First-principles data

| crystal | system | theory | remark | result |
|---|---|---|---|---|
| W substituting for Hf near the a-HfO2/a-SiO2 interface | a-HfO2 side, 0.3 Å from interface 2, site with 7 O nearest neighbors | HSE | one site in one model; the glass itself may hold the carrier; includes a wider rearrangement of the stack; not converged with the cell's size; this method missed its lab check | vertical defect level above the valence band edge of amorphous HfO2, charge state -3 to -4 6.23 eV; E(q = -4, geometry of q = -3) − E(q = -4, relaxed geometry) 0.72 eV; vertical defect level above the valence band edge of amorphous HfO2, charge state -4 to -3 4.48 eV; E(q = -3, geometry of q = -4) − E(q = -3, relaxed geometry) 1.02 eV; offset ΔQ of the potential energy minima in the configuration coordinate diagram, -3/-4 2.4 amu^½ Å |
| interstitial O atom in the vicinity of the a-HfO2/a-Al2O3 interface | 4.9 Å deep in the a-Al2O3 layer measured from interface 1, with bonds to 2 Al and 1 O when charged 0, and to 3 Al when charged -2 | HSE | one site in one model; a metastable level; the defect moves or rebonds away from this site; not converged with the cell's size; its depth differs with its charge; this method missed its lab check; includes rebonding | vertical defect level above the valence band edge of amorphous HfO2, charge state -1 to -2 3.80 eV; E(q = -2, geometry of q = -1) − E(q = -2, relaxed geometry) 1.94 eV; offset ΔQ of the potential energy minima in the configuration coordinate diagram, -1/-2 4.6 amu^½ Å |